DFT results

Task: estimate the MACE-MPA-0 (machine-learned potential) result for Bi2TeO6 [R-3].
Answer: shear modulus (VRH average) 13.84 GPa, modulus of elasticity (Hill average) 34.72 GPa, c11 45.28 GPa, c12 30.95 GPa, c13 -4.08 GPa and c33 75.70 GPa